Ba3Bi2 (R-3c) by r²SCAN+rVV10 → distance between the nearest barium and bismuth atoms 3.48 angstrom
niobium tungsten silicide NbWSi4 (C2/m) by r²SCAN → Si–Si nearest-neighbor distance 2.63 angstrom, distance between the nearest tungsten and silicon atoms 2.63 angstrom, distance between the nearest niobium and silicon atoms 2.67 angstrom